Simulation summary

## threefold-coordinated oxygen vacancy adjacent to Al in polar HfO2 at Δμ(O) = −2 eV
r2SCAN (Freysoldt) results
thermodynamic trap depth for the first electron: 1.50 eV
structural relaxation energy associated with the first electron: 1.08 eV
effective electron correlation energy U: 0.266 eV
E_B: 1.17 eV